{"formula": "Al6SbAsTe4", "sg": "C2/m", "xc": "DFT-PBEsol", "mean distance from Sb to its 6 nearest neighbours [Å]": 2.827, "mean distance from As to its 6 nearest neighbours [Å]": 2.679}
{"formula": "Bi3SbSe2Te4", "sg": "Pm", "xc": "r2SCAN+D3(BJ)", "mean distance from Sb to its 6 nearest neighbours [Å]": 3.021, "mean distance from Bi to its 6 nearest neighbours [Å]": 3.060}
{"formula": "Bi3SbSeTe5", "sg": "Cm", "xc": "r2SCAN+D3(BJ)", "mean distance from Sb to its 6 nearest neighbours [Å]": 3.055, "mean distance from Bi to its 6 nearest neighbours [Å]": 3.110}
{"formula": "SbInS3", "sg": "P21/m", "xc": "DFT-PBEsol", "mean distance from Sb to its 6 nearest neighbours [Å]": 2.740}